Calculated properties

| formula | symmetry | functional | sizes of the largest moments within atomic spheres (Ni) [μB] |
|---|---|---|---|
| Rb2Ni(SeO4)2·6H2O | P21/c | HSE | 1.74 |